Calculated properties

compound; symmetry; system; theory; theoretical band gap [eV]
Ge3Si3N8; P-6; +1.2% biaxial strain in the (0001) plane; PBE0@PBE; 4.95